Computed values

[binary-encounter-Bethe (BEB) theory on G0W0 levels//ωB97X-D3(BJ)] gaseous PO2, name: phosphorus dioxide (remark: this method missed its lab check): peak total electron-impact ionization cross section = 5.64 Å²
[r2SCAN] titanium interstitial in hydrogenated silicon nitride glass (SiN:H), 20 at.% hydrogen, q = +3, average of the lowest-energy sites of the cells (remark: this method missed its lab check; the glass is a bond-switching model): distance from Ti to its nearest atom = 1.96 Å
[ωB97X-D3(BJ)] gaseous Ni(OH)(iPr-amd)⁺, quartet, cation of: (N,N'-diisopropylacetamidinato)(hydroxo)nickel (remark: a ground state's spin is unsure): Hirshfeld charge on the Ni atom = 0.44 e, Hirshfeld charge on the hydroxo ligand = -0.16 e, Hirshfeld charge on the N,N'-diisopropylacetamidinato ligand = 0.72 e, Hirshfeld spin population on the Ni atom = 1.62, Hirshfeld spin population on the hydroxo ligand = 0.30, Hirshfeld spin population on the N,N'-diisopropylacetamidinato ligand = 1.09
[rev-vdW-DF2] elementary step SiHCl3* → SiCl3* + H* on TaSi2(10-12) (Si termination) with CH3O pre-adsorbed at 7.9 per nm², lateral cell area: 1.53 nm² (remark: this method missed its lab check on clean surfaces' barriers; the surface itself rearranges; the layer rearranges into a lower form than its reference; an adsorbed state may be short-lived; the layer has a lower arrangement that the search missed; counts from the reactant's rearranged layer; the search may have missed a lower arrangement of the layer; may include a further rebuilding of the surface; the barrier may be too low, as DFT didn't follow the whole path): activation barrier from the adsorbed reactant = 0.58 eV
[r2SCAN ΔSCF on r2SCAN+rVV10 geometries] bare Ge(100), with buckled dimers (p(2×2)), I atom (bonded to Hf) of intact adsorbed HfI4, coverage 0.78 per nm² (remark: its lab check passed, but had no case like this; less sure, as electrons probably drifted into a level that the hole pulls down; a charge-transfer final state, so the main line may lie higher): core-level I 3d5/2 binding energy (from the vacuum level of the adsorbate-free surface, calibrated to one measured line) = 624.55 eV
[G0W0@r2SCAN + r2SCAN+rVV10 relaxation energies] tetragonal ordered AlSb0.5As0.5 in P-4m2, no. 115, O interstitial defect, alloy with an ordered atomic arrangement (remark: not converged with the cell's size; a lower state may be missing; spin-orbit coupling matters here, and is left out; a charge may not be stable; a doubtful quasiparticle; not checked against measurements): transition level above valence band (+1/0) = 0.09 eV
[r2SCAN] a-InGaZnO (In:Ga:Zn = 2:1:3), Zn atom (bonded to 4 O at 1.89 to 2.03 Å), sample 5, generated by quenching, no defect introduced (remark: such values missed their lab check; a learned potential made the glass): quadrupole coupling C_Q of ⁶⁷Zn = -24.2 MHz, field-gradient asymmetry η = 0.61
[r2SCAN+rVV10] zinc-blende ZnS(110) with 1 ML of H2S (one per surface Zn), one-third dissociated into SH and H, gain peak (mostly the antisymmetric deformation of CH3 bonded to Si; the higher in wavenumber of 2 such) in the infrared difference spectrum (after less before, reacting groups only, field normal to the surface, 20 cm-1 line width) of the step S-H* + SiMe3(NMe2) → S-SiMe3* + HNMe2, A_cell = 1.2 nm² (remark: not checked against measurements; the product may have lower forms): infrared intensity gained (per cell, as that of one line of the same height) = 3.7 km/mol
[r2SCAN] In-Zn-O in the amorphous phase (In:Zn at. ratio 1:3), O atom (bonded to 3 In; 2.75 Å from the defect) at interstitial H (charge +1; as a hydroxyl; nearest metals Zn at 2.3 Å, In at 2.5 Å, In at 2.5 Å, In at 2.7 Å and In at 2.8 Å) (remark: such values missed their lab check; a learned potential made the glass): quadrupole coupling C_Q of ¹⁷O = 4.72 MHz, field-gradient asymmetry η = 0.80
[harmonic transition-state theory on optB88-vdW//rev-vdW-DF2] the reaction SiHCl3* → SiHCl2* + Cl* on Co/Si-terminated CoSi(100) precovered with 13.7 Si per nm², 1.17 nm² cell (remark: the same calculation in rev-vdW-DF2 missed its lab check on clean surfaces' barriers; the saddle is mainly another motion than the bond's breaking): log10 of the forward rate constant in s⁻¹ (200 °C) = 5.6, log10 of the forward rate constant in s⁻¹ (300 °C) = 6.8, log10 of the forward rate constant in s⁻¹ (400 °C) = 7.6, log10 of the backward rate constant in s⁻¹ (300 °C, per site at unit coverages) = -2.6, log10 of the reaction probability per collision from the gas (300 °C) = -4.6
[r2SCAN] In-Ga-O in the amorphous phase (In:Ga at. ratio 1:5), Ga atom (bonded to 6 O; to 5 O without the defect; 3.93 Å from the defect) at an O vacancy holding one H (charge +1; as H on metal; the missing O was bonded to 4 Ga; nearest metals Ga at 1.9 Å, Ga at 2.2 Å, Ga at 2.3 Å, Ga at 2.5 Å and Ga at 3.3 Å) (remark: not checked against measurements; a learned potential made the glass; without the cell's charged background, about 0.2 eV higher per unit of positive charge; with the core hole its sign may differ): initial-state Ga 1s binding-energy shift (relative to its element's mean in the defect-free film) = -0.35 eV, initial-state Ga 1s binding-energy shift (relative to the same atom without the defect) = -0.23 eV
[optB86b-vdW on r2SCAN geometries] orthorhombic titanium monosilicide (TiSi) in Pnma, no. 62, migration of the Mg interstitial, a > c > b (remark: not checked against measurements): migration barrier (along [010]) = 1.61 eV, migration barrier (in all three dimensions) = 1.64 eV, solution energy at the highest saddle (against bulk Mg) = 7.03 eV, energy of the true interstitial above the lowest form, where it takes a host atom's site = 0.23 eV, migration barrier as a true interstitial, never resting on a host atom's site = 1.38 eV
[HSE06 on r2SCAN geometries] a-InGaZnO (In:Ga:Zn = 2:1:1), O atom (bonded to 3 In; 3.67 Å from the defect) at two interstitial H from a split H2 (charge 0; as one H on metal and a hydroxyl; the metals nearest to either H are In at 1.7 Å, Zn at 2.5 Å, Ga at 2.6 Å, In at 2.6 Å and Ga at 3.0 Å) (remark: such values missed their lab check; a learned potential made the glass; the structure isn't a minimum in HSE06): quadrupole coupling C_Q of ¹⁷O = 5.98 MHz
[r2SCAN+rVV10] LaF3 (0001) surface, ligand transfer F* + GaCl3 → Cl* + GaFCl2, which hands Cl to a top La atom (originally bonded to 9 F), A = 1.33 nm² per surface cell: zero-point correction to the activation barrier (from the adsorbed state) = 0.00 eV, zero-point correction to the transition-state energy (relative to the separated reactants) = 0.03 eV, zero-point correction to the adsorption energy before reaction = 0.03 eV, zero-point correction to the reaction energy (from the separated reactants to the separated products) = 0.00 eV
[rev-vdW-DF2] Si(001)-(2×1):H surface, band of the Si-H stretch of SiH bonded to two Si and Sn (one mode per cell) at the reacting site before the step H* + H* → H2(g) (at neighbouring atoms of two dimers in one row (Si-H and Sn-H)), A_cell = 2.4 nm²: mean length of the stretching bonds = 1.505 Å
[DD-PBE0] Cl interstitial in amorphous In-Ga-O (In:Ga = 1:2), averaged over sites (remark: a learned potential made the glass; not checked against measurements; a lower hop is often missed; one hop doesn't show how mobile it is): lowest single-hop barrier (charge -1, Cl moves to another place) = 1.48 eV
[TASK on r2SCAN geometries] β-Ga2O3 (C2/m) with Nb on 1.67% of the Ga sites (6.3×10²⁰ cm⁻³), periodic array of neutral dopants, site beside 6 O, at the undoped r2SCAN lattice, site symmetry m, no spin-orbit coupling (remark: not checked against measurements; dopant states pin the Fermi level, so the carrier count is an estimate): magnetic moment per dopant = 1.47 μB, magnetic moment on Nb = 1.18 μB, magnetic moment on Nb's neighbors = -0.08 μB
[PBE0-D3(BJ)/SMD//B3LYP-D4] the aqueous cleavage of the Si-N bond of SiF3-NHSiH3 (a cluster model of silicon nitride) by water (helped by H2SO4), 3 further explicit waters, etchant at 1 mol/L, its parts already together, associative path (remark: this method missed its lab check): Gibbs energy of the fourth transition state relative to the separated reactants (Si-O breaks and H transfer, 25 °C) = 17.2 kJ/mol, Gibbs energy of the fourth intermediate relative to the separated reactants (adduct, 25 °C) = -12.5 kJ/mol
[r2SCAN+rVV10] fluorine-terminated m-ZrO2(-111) with a F surface density of 18.0 nm⁻², ligand transfer F* + TiCl4 → Cl* + TiFCl3, which hands Cl to a top Zr atom (originally bonded to 5 F and 3 O; already with 1 Cl in place of as many F), A = 1.33 nm² per surface cell (remark: this method missed its lab check on barriers; the saddle may be that of another motion; the starting surface has a lower form; the surface is metastable, as it has a lower form): activation barrier (from the adsorbed state) = 0.23 eV, transition-state energy (relative to the separated reactants) = -0.26 eV, reverse barrier (from an intermediate) = 0.15 eV
[r2SCAN+rVV10] adsorbate-free bixbyite-structure In2O3(111), band of the symmetric Mo-O stretch of O bonded to In and Mo (one mode per cell) at the reacting site after the step MoO2Cl2 → MoO2Cl* + Cl*, A_cell = 1.8 nm² (remark: other bonds also changed, which the equation doesn't show; noisy force constants; the product may have lower forms): Cartesian force constant between the bond's two atoms (along the bond) = 38.9 eV/Å²
[rev-vdW-DF2] RhF6* → RhF5* + F* on Rh(111) already carrying 6.0 × 10¹⁴ NH/cm², lateral cell area: 1.01 nm² (remark: this method missed its lab check on clean surfaces' barriers; the layer rearranges into a higher form than its reference, and a lower one may exist; any barrier to entering the layer is left out): energy of the transition state relative to the gas-phase reactant = -4.10 eV
[r2SCAN+rVV10] polar orthorhombic (Pca21) Hf0.5Zr0.5O2 with Er on 6.25% of the cation sites and compensating vacancies on 1.56% of the O sites, (111) film at -2% biaxial strain, one quasi-random Hf15Zr15Er2O63 cell, uniform polarization reversal through the tetragonal structure (remark: not checked against measurements): switching barrier = 44.2 meV per formula unit, energy of the reversed state relative to the start, with the dopants left in place = 17.6 meV per formula unit, spontaneous polarization (half the charge switched along c) = 52.2 μC/cm², spontaneous polarization (normal to the film) = 31.1 μC/cm²
[HSE06] interstitial H near the interface of SiO2 on Si(001) (model 2), 0.1 Å into the Si from interface 1, bonded to 2 Si at charge +1, bonded to 1 Si at charge -1 (remark: one site in one model; its rebonding leaves an atom further out short of a bond; this method missed its lab check): isotropic Si-29 hyperfine coupling of the atom with the most spin (charge state 0) = -246.8 MHz
[PBEsol (partly with r2SCAN force constants) + T-matrix and Boltzmann transport] cubic carbon (C) in Fd-3m, no. 227, substitutional Bi, zero net charge, N↑ − N↓ = 1 (remark: the same calculation in r2SCAN missed its lab check; leaves out scattering by the defect's spin or reorientation; from a small supercell, whose images affect the defect strongly): lattice thermal conductivity at 300 K (1e17 defects/cm³) = 2280 W/(m K), lattice thermal conductivity at 300 K (1e18 defects/cm³) = 2090 W/(m K), lattice thermal conductivity at 300 K (1e19 defects/cm³) = 1350 W/(m K), lattice thermal conductivity at 300 K (1e20 defects/cm³) = 374 W/(m K)
[harmonic transition-state theory on r2SCAN+rVV10//rev-vdW-DF2] Mo(NH3)P(PF3)* → MoP(PF3)* + NH3* on the Mo/N-terminated β-Mo2N(001) surface (remark: the same calculation in rev-vdW-DF2 missed its lab check on barriers; the program warned about an electronic state): log10 of the backward rate constant in s⁻¹ (300 °C, per site at unit coverages) = 8.1
[rev-vdW-DF2] bare WC(0001), ending in W, ordered monolayer of the amine C10H6F17N (R-NH2 → RNH2*, R = 1H,1H,2H,2H-perfluorodecyl), 2.73 molecules per nm², 1 per cell (remark: this kind of calculation missed its lab check; such changes were mostly too negative): change in work function on coating = -1.22 eV
[HSE06-D3//r2SCAN+rVV10] aniline adsorbed on AlN(10-10), with one OH on each top Al and one H on each top N, not dissociated, surface concentration 1.08E14 cm-2 (remark: not checked against measurements; the surface is metastable, as it has a lower form): adsorption energy (negative if bound) = -0.78 eV
[r2SCAN on HSE06 geometries] α-quartz silicon dioxide, complex formed by F incorporated on the O sublattice and Zr incorporated on the Si sublattice, charge 0, spin 1/2, about C1 symmetry, nucleus: F with 1 Si at 1.69 Å and 1 Zr at 2.24 Å, part of the defect, 2.24 Å from the atom with the most spin (remark: this charge is never the stable one; in a test radical the isotropic part was over 25% off the all-electron value): isotropic ¹⁹F hyperfine coupling a = 568 MHz, axial ¹⁹F hyperfine coupling b (A∥ = a + 2b) = 126 MHz
[G0W0@ωB97X-D3(BJ)//ωB97X-D3(BJ)] gaseous RuCl2(CO), name: carbonyldichlororuthenium (remark: not checked against measurements): binding energy of occupied level 7 (counted from the highest, with levels of like energy grouped) = 11.8 eV, binding energy of occupied level 8 (counted from the highest, with levels of like energy grouped) = 11.8 eV, binding energy of occupied level 9 (counted from the highest, with levels of like energy grouped) = 12.0 eV, binding energy of occupied level 10 (counted from the highest, with levels of like energy grouped) = 12.0 eV, binding energy of occupied level 11 (counted from the highest, with levels of like energy grouped) = 12.9 eV, binding energy of occupied level 12 (counted from the highest, with levels of like energy grouped) = 13.4 eV
[r2SCAN on HSE06 geometries] m-hafnium dioxide, complex formed by C incorporated on the O sublattice and Sc incorporated on the Hf sublattice, charge +2, spin 1/2, on the O site with 3 Hf at a mean 2.08 Å, about C1 symmetry, nucleus: O with 4 Hf at 2.11 to 2.29 Å, 2.54 Å from the atom with the most spin (remark: in a test radical the isotropic part was over 25% off the all-electron value): isotropic ¹⁷O hyperfine coupling a = -12.9 MHz, axial ¹⁷O hyperfine coupling b (A∥ = a + 2b) = -3.07 MHz
[HSE06] HfSiO4 in I41/amd, F on O's site next to Si on Hf's site, charge +2, spin 1/2, about C1 symmetry, nucleus: O with 2 Si at 1.71 to 1.77 Å and 1 Hf at 2.56 Å, 2.64 Å from the atom with the most spin: isotropic ¹⁷O hyperfine coupling a = -10.6 MHz, axial ¹⁷O hyperfine coupling b (A∥ = a + 2b) = -4.62 MHz, quadrupole coupling eQVzz/h of ¹⁷O = -6.64 MHz, field-gradient asymmetry η = 0.78, net spin on the atom (in its Voronoi cell) = 0.024 electrons, net s spin on the atom (in its PAW sphere) = 0.001 electrons
[r2SCAN] wurtzite GaN in P63mc, Be on Ga's site next to a vacancy of N, charge +2, atom: N with 1 Be at 1.69 Å and 3 Ga at 1.95 to 1.98 Å, 1.7 Å from the defect: Bader charge of N (ground state) = -1.79 e, change in the Bader charge of N (from the perfect crystal) = -0.18 e